{"formula": "Pt2 Sn1 Te6", "sg": "P-3m1, No. 164", "case": "-3% axial strain along [1-100] at fixed cross-section", "xc": "PBE+D3(BJ)", "mean density of states in a window of roughly ±0.2 eV centred on E_F [states/eV per atom]": 0.458, "elastic strain energy [meV/atom]": 9.725, "uniaxial normal stress (compression negative) [GPa]": -3.994}
{"formula": "Nb1 O2", "sg": "I41/amd, No. 141", "case": "P = 6 GPa", "xc": "WC", "mean density of states in a window of roughly ±0.2 eV centred on E_F [states/eV per atom]": 0.235}
{"formula": "Pt2Pd2Si3Ge", "sg": "Pm", "xc": "MS2", "mean density of states in a window of roughly ±0.2 eV centred on E_F [states/eV per atom]": 0.273}
{"formula": "B6 La1", "sg": "Pm-3m, No. 221", "xc": "DFT-r2SCAN", "mean density of states in a window of roughly ±0.2 eV centred on E_F [states/eV per atom]": 0.126}